Simulation summary

Crystal; Symmetry; Functional; Result
B2As; C2/m; r²SCAN+rVV10; cell volume per atom 12.8 Å^3/atom
BeRuFe3V2Si; Pmm2; r2SCAN; "mass density 7.71 g/cm³; energy relative to competing phases 61 meV atom⁻¹; cohesive energy E_c 5.08 eV atom⁻¹; total density of states (TDOS) at E_F 0.05 per eV per atom"
ReTaBaNaO6; F-43m; PBEsol; E_form -2.42 eV atom⁻¹
TbAg8K5F32(110) slab; P422; r2SCAN; E_surf 0.42 J/m2
RuTc5Sb; Cmce; r2SCAN; cell volume per atom 16.4 Å^3/atom
GaCuCs2I6; Pm; r²SCAN+rVV10; calculated E_gap 1.24 eV
CaBe5P4; P63mc; r2SCAN; "mass density 2.36 g/cm³; energy relative to competing phases 51 meV atom⁻¹; cohesive energy E_c 4.01 eV atom⁻¹"
AgRuV2; Cmmm; r2SCAN; "mass density 8.93 g/cm³; energy relative to competing phases 267 meV atom⁻¹; cohesive energy E_c 4.64 eV atom⁻¹; total density of states (TDOS) at E_F 0.71 per eV per atom"